DFT results

crystal & symmetry & theory & surface energy σ [J m⁻²] \\
\hline
(116)-oriented CaZnBi$_2$ surface & I4/mmm, tetragonal & DFT (r2SCAN) & 0.43 \\